First-principles data

BaCaSi2 (Amm2) | DFT-r2SCAN | formation energy per atom -0.53 eV/atom
SnTi$_{4}$Sb (I4mm, #107) | DFT-r2SCAN | calculated bandgap 0.00 eV